r²SCAN+rVV10 gives BaPbSO<sub>6</sub> (space group F-43m, No. 216) (remark: doubtful: the average over energy may be far from the value at the Fermi level itself, and can even change the other way) a density of electronic states g(E) within roughly 0.4 eV on either side of the Fermi level of 0.798 states/eV per atom.